Calculated properties

| Compound | Case | Method | Remark | Segregation energy from its most stable site in bulk Cu (negative if bound) (most stable site) [eV] |
|---|---|---|---|---|
| Ni at the Σ17 (410) symmetric tilt grain boundary about [001] in fcc Cu | 1.26 at/nm² of solute | RPBE | the same calculation in r2SCAN missed its lab check; the solute's site lies off the boundary plane | 0.00 |